When a Te atom occupying a Se lattice site (Te<sub>Se</sub>) in Cd<sub>6</sub>S<sub>5</sub>Se (space group P2/m, no. 10) (1 of 4 replaced) is calculated with r2SCAN+D4, the computed gap between filled and empty levels is 0.200 eV.